{"formula": "Mg3CdTe4", "sg": "P-43m", "case": "interstitial Co, an ordered alloy", "xc": "DD-RSH-CAM", "remark": "this charge state isn't settled", "minimum Co–Te interatomic distance in charge state +2 [angstrom]": 2.74, "minimum Co–Te interatomic distance in charge state +1 [angstrom]": 2.73, "minimum Co–Te interatomic distance in charge state -1 [angstrom]": 2.68}